Simulation summary

| formula | symmetry | case | functional | remark | electron effective mass m* [m_0] | measured |
|---|---|---|---|---|---|---|
| PbCaTeO6 | P312, #149 | on the lattice of SrPbTeO6 | r²SCAN+D3(BJ) | - | 0.42 | - |
| C8H18N2Te4 | C2/m, #12 | -0.75% biaxial strain in the (100) plane | HSE12 | - | 1.20 | - |
| C4H12Sb10S8 | P-1 | at 2 GPa | r²SCAN+rVV10 | - | 0.75 | - |
| C6H6INO | P21, #4 | at 1.5 GPa | rVV10 | doubtful: the cell may not be fully relaxed | 4.06 | - |
| ZnLiNaTe2 | I-4m2, #119 | - | EV93 | - | 0.17 | - |
| Li2RaSiSe4 | I-42m | - | sX-LDA | - | 0.38 | - |
| GaAlS2Se | Cmc21, #36 | +0.8% biaxial strain in the (010) plane | HSE06+D3 | - | 0.42 | - |
| Sn3P2Se6 | P-3, #147 | - | LAK | doubtful: the gap is so narrow that the bands may be inverted | 0.38 | - |
| SbGaO3 | P4mm, #99 | - | HSE06+D3 | - | 0.36 | - |
| ilmenite-type SnZnO3 | R-3, #148 | -0.5% uniaxial strain along [0001] | r2SCAN meta-GGA | - | 0.22 | - |
| Al3In3P2As4 | P3m1, #156 | -0.75% biaxial strain in the (0001) plane | PBEsol+D3(BJ) | - | 0.07 | - |
| wolframite-type TaScO4 | - | -1.2% uniaxial strain along [010] | TM | doubtful | 2.31 | - |
| C5H6N2O4 | P-1, #2 | at 3 GPa | PBEsol+D3(BJ) | doubtful | 2.70 | - |
| AlScYLaO6 | R3, #146 | -1.5% uniaxial strain along [11-20], other dimensions held | r²SCAN+rVV10 | doubtful | 3.29 | - |
| CdS | R-3m | - | PBEsol+D3 | doubtful: it relaxed to a cell whose proportions differ from the given one's by over 8% | 0.10 | CdS (P63mc): electron mass = 0.2 m_e (0 K) |
| cubic HfPbO3 | - | - | DFT (PBEsol) | - | 0.26 | - |
| SrCu2O2 | I41/amd | +0.75% uniaxial strain along [110] | HSE06 hybrid DFT | - | 0.36 | - |
| orthorhombic BeSiN2 | - | -1% biaxial strain in the (010) plane | DFT (PBEsol) | - | 0.47 | - |
| Sc2CdO4 | P-42m, #111 | - | r2SCAN meta-GGA | - | 0.48 | - |
| defect chalcopyrite In2HgSe4 | - | - | r2SCAN meta-GGA | - | 0.12 | - |
| Pt3Ti3Ge2Si | Imm2, #44 | -0.8% biaxial strain in the (001) plane | r2SCAN meta-GGA | doubtful | 0.54 | - |
| HfSnPt2S8 | P2/m | - | r²SCAN+D3(BJ) | - | 0.52 | - |
| Al2Ca2Te5 | P-3m1, #164 | - | r²SCAN+D3(BJ) | - | 0.18 | - |
| NbTaZnBa3O9 | P3m1, #156 | - | DFT (PBEsol) | - | 0.87 | - |